{"compound": "adsorbate-free Cu(111)", "system": "surface Cu atom (bonded to 9 Cu, and to Cl of the adsorbate; 0.1 Å above the adsorbate-free surface's top heavy atom; one of 6 alike) beside the adsorbed product of the step SiH2Cl* → SiH2* + Cl* (earlier: SiH2Cl2 dissociates at its bond to Cl), at a coverage of 1.14/nm²", "method": "r2SCAN+rVV10", "remark": "the product may have lower forms", "shortest Cu–Cu bond length [Å]": 2.47, "maximum bond distance r_max(Cu–Cu) [Å]": 2.58, "Cu–Cl(ads) bond length [Å]": 2.39}